amorphous InGaZnO4 of low density (5.53 g/cm³), O atom (neighbours Ga at 1.83 Å (which has 4 O), Ga at 1.87 Å (3 O), Zn at 1.90 Å (4 O); 3.48 Å from the defect) at an O vacancy (charge 0; the missing O was bonded to 3 In and 1 Ga; nearest metals In at 1.5 Å, Ga at 1.8 Å, In at 2.6 Å, In at 2.7 Å and Ga at 3.2 Å) by HSE06 on r2SCAN geometries (remark: such values missed their lab check; a learned potential made the glass; includes a lasting rearrangement of the glass) => nuclear quadrupole coupling constant C_Q of ¹⁷O 5.84 MHz, η$_Q$ 0.54